At the PBE0 level, BeCO3 (P4_122) shows a calculated band gap Eg of 8.9 eV.
At the r2SCAN meta-GGA level, CsNbF6 (Fm-3m) shows a calculated band gap Eg of 6.3 eV.
At the HSE06 hybrid DFT level, MgCd3(CO3)4 (R-3) shows a calculated band gap Eg of 5.0 eV.
At the r²SCAN+rVV10 level, Mg(OH)2 (Pna2_1) shows a calculated band gap Eg of 5.1 eV.
At the DFT (PBE) level, TbTa2B6 (P6/mmm) (remark: 4f levels left out) shows a calculated band gap Eg of 0.0 eV.
According to HSE06 hybrid DFT, KNaAu2O4 (Amm2) has a calculated band gap Eg of 2.5 eV.
According to DFT (PBE), Ti3W2B10 (R-3m) has a calculated band gap Eg of 0.0 eV.
At the HSE06 hybrid DFT level, Cs2CuSb (Cmcm) shows a calculated band gap Eg of 1.8 eV.
At the r²SCANh level, SrLaF5 (P4/mmm) shows a calculated band gap Eg of 7.0 eV.
According to r²SCAN+rVV10, K4Mn2OsAs4 (I-42m) has a calculated band gap Eg of 0.2 eV.
At the HSE06 hybrid DFT level, Zr3Ni4Sb2As2 (I-42m) shows a calculated band gap Eg of 0.8 eV.
According to HSE06 hybrid DFT, AuPS4 (P-1) has a calculated band gap Eg of 1.8 eV.
According to r2SCAN meta-GGA, MnFeGaO4 (Imma) has a calculated band gap Eg of 0.5 eV.
According to HSE06 hybrid DFT, Rb2HfO3 (Cmcm) has a calculated band gap Eg of 5.0 eV.
At the r2SCAN meta-GGA level, KGeON (Pca21) shows a calculated band gap Eg of 3.5 eV.
According to r2SCAN meta-GGA, Nb4B3C2 (Cmcm) has a calculated band gap Eg of 0.0 eV.
At the r²SCANh level, LiCd2AlO4 (I-4) shows a calculated band gap Eg of 2.7 eV.
At the HSE06 hybrid DFT level, TlAlMo2O8 (P-3m1) shows a calculated band gap Eg of 5.2 eV.
At the HSE06 hybrid DFT level, PbZrO4 (I41/a) shows a calculated band gap Eg of 3.0 eV.
At the G0W0 with spin-orbit coupling level, TlNO2 (Cmc21) shows a calculated band gap Eg of 4.7 eV.
According to HSE06 hybrid DFT, SrLuAlO4 (C2/m) has a calculated band gap Eg of 5.0 eV.
At the r²SCANh level, CdAlPS (Pmn2_1) shows a calculated band gap Eg of 3.0 eV.
At the r²SCANh level, chalcopyrite Ga2AsP (I-42d) shows a calculated band gap Eg of 2.2 eV. Experimentally, GaP0.5As0.5 (alloy, F-43m) has a band gap of 2.05 eV.
According to r2SCAN meta-GGA, Cs2V2HBr5 (Ama2) has a calculated band gap Eg of 2.5 eV.
At the r2SCAN meta-GGA level, ZrCrP (P-62m) shows a calculated band gap Eg of 0.0 eV.
According to DD-r²SCANH, BeSiO3 (C222_1) has a calculated band gap Eg of 10.2 eV.
According to HSE06 hybrid DFT, Sc2O2S (P6_3/mmc) has a calculated band gap Eg of 3.1 eV.
According to r2SCAN meta-GGA, Cs4RhO4 (I4/m) has a calculated band gap Eg of 1.2 eV.
At the HSE06 hybrid DFT level, Ba2LaPuO6 (Fm-3m) shows a calculated band gap Eg of 3.3 eV.
At the r²SCAN+U level, Ba2MgWO6 (P-3m1) shows a calculated band gap Eg of 3.4 eV.
At the r²SCAN+rVV10 level, RbNaSe (P6_3/mmc) shows a calculated band gap Eg of 2.4 eV.
At the HSE06 hybrid DFT level, hexagonal Bi2Ge2Te5 (P-3m1) shows a calculated band gap Eg of 0.0 eV.